When a carbon interstitial (C_i) in monoclinic hafnium oxide [P21/c, no. 14] (net spin 0 μB at charge +4 and 1 μB at charge +3, in a metastable form at charge +4) is calculated with DD-r2SCAN (remark: one charge is never the lowest (negative U); the host also self-traps holes; such barriers missed their lab check, and real ones can be far lower), the classical hole-capture energy barrier from the crossing of the configuration-coordinate curves, initial charge +3 is 0.05 eV and the Marcus barrier for hole capture in charge state +3 is 0.04 eV.